We ran GGA-PBEsol on a BaTiO3–BaZrO3 perovskite superlattice with (110) orientation (3 and 1 cation planes in turn, stress-free, space group Pmm2) (remark: not checked against measurements) and found that its calculated bandgap is 2.08 eV. We ran GGA-PBEsol on polar orthorhombic (Pca21) Hf0.25Zr0.75O2 with Ti on 3.12% of the cation sites (stress-free, one quasi-random Zr24Hf7TiO64 cell) (remark: not checked against measurements) and found that its calculated bandgap (counting any defect levels) is 3.03 eV. We ran HSE06 on r²SCAN+rVV10 geometries on zinc blende AlN co-doped with 12.5% Be and 12.5% Hf on the cation sites (stress-free, one quasi-random Al36Be6Hf6N48 cell) (remark: this method missed its lab check) and found that its calculated bandgap (counting any defect levels) is 3.61 eV. We ran HSE06 on r²SCAN+rVV10 geometries on wurtzite ZnO with Be on 25% of the cation sites ((0001) film at -1% biaxial strain, one quasi-random Zn36Be12O48 cell, lowest unconstrained path found for polarization reversal in 48 formula units) and found that its calculated bandgap (at the transition state) is 3.41 eV. When layered hexagonal (held flat) AlN with Zn on 4.17% of the cation sites and O on 4.17% of the anion sites (stress-free, one quasi-random Al46Zn2N46O2 cell) is calculated with r²SCAN+rVV10 (remark: the same calculation in HSE06 missed its lab check), the calculated bandgap (counting any defect levels) is 3.80 eV. We ran HSE06 on r²SCAN+rVV10 geometries on polar orthorhombic (Pca21) Hf0.5Zr0.5O2 with Al on 3.12% of the cation sites and H on 1.56% of the anion sites (stress-free, one quasi-random Zr16Hf15AlO63H cell, uniform polarization reversal with oxygen crossing the cation planes, through Pbcm) and found that its calculated bandgap (at the transition state) is 5.59 eV. When Sr-doped, O-deficient Pca2_1 HfO2 with Sr on 3.12% of cation sites and O vacancies on 1.56% (charge-compensating) plus 3.12% (uncompensated) of the O sites (stress-free, one quasi-random Hf31SrO61 cell) is calculated with HSE06 on r²SCAN+rVV10 geometries (remark: not checked against measurements), the calculated bandgap (counting any defect levels) is 2.39 eV. When a (111) MgO/CaO superlattice in the rock-salt structure (3 and 1 cation planes in turn, stress-free, space group R-3m) is calculated with DD-PBE0 on r²SCAN+rVV10 geometries (remark: not checked against measurements), the calculated bandgap is 7.27 eV. We ran GGA-PBEsol on polar orthorhombic (Pca21) Hf0.5Zr0.5O2 with Sc on 12.5% of the cation sites and compensating vacancies on 3.12% of the O sites (clamped to the polar phase's (111) plane at -2% biaxial strain, in its own lowest orientation, one quasi-random Hf14Zr14Sc4O62 cell) (remark: not checked against measurements; the best-oriented polar phase is strongly distorted) and found that its calculated bandgap (counting any defect levels) is 3.68 eV. We ran DFT-LDA on a parallel bilayer of CdI2-type ZnCl2 on PtS2 in AbC AbC stacking (sites lettered from the bottom, anions in capitals, strained to a common lattice) (remark: not checked against measurements) and found that its calculated bandgap is 1.74 eV. We ran HSE06 on r²SCAN+rVV10 geometries on polar orthorhombic (Pca21) HfO2 with Y on 6.25% of the cation sites and compensating vacancies on 1.56% of the O sites (clamped to the polar phase's (001) plane at -1% biaxial strain, in its own lowest orientation, one quasi-random Hf30Y2O63 cell) (remark: not checked against measurements) and found that its calculated bandgap (counting any defect levels) is 4.94 eV. We ran HSE06 on r²SCAN+rVV10 geometries on flat-held layered hexagonal Al0.75Sc0.25N containing As substituents on 8.33% of anion sites (stress-free, one quasi-random Al36Sc12N44As4 cell) (remark: this method missed its lab check) and found that its calculated bandgap (counting any defect levels) is 1.90 eV. We ran HSE06 on r²SCAN+rVV10 geometries on tetragonal P42/nmc Hf0.25Zr0.75O2 with Ba substituting 3.12% of the cation sites and charge-compensating vacancies on 1.56% of the O sites (stress-free, one quasi-random Zr24Hf7BaO63 cell) (remark: not checked against measurements) and found that its calculated bandgap (counting any defect levels) is 5.59 eV. When rutile TiO2 with 2 Ti replaced by Ga and 1 by W in a supercell of 16 formula units (lowest arrangement found, stress-free, space group Fmm2) is calculated with HSE06 on r²SCAN+rVV10 geometries (remark: not checked against measurements), the calculated bandgap is 3.44 eV. When layered hexagonal (held flat) AlN with O on 6.25% of the anion sites and compensating vacancies on 2.08% of the cation sites (clamped to the wurtzite phase's (0001) plane at 0% biaxial strain, Al47N45O3 cell) is calculated with HSE06 on r²SCAN+rVV10 geometries (remark: this method missed its lab check), the calculated bandgap (counting any defect levels) is 5.02 eV. When non-polar orthorhombic (Pbcn) Hf0.5Zr0.5O2 (clamped to the polar phase's (011) plane at +2% biaxial strain, in its own lowest orientation, one quasi-random Hf16Zr16O64 cell) is calculated with r²SCAN+rVV10 (remark: not checked against measurements), the calculated bandgap is 5.00 eV.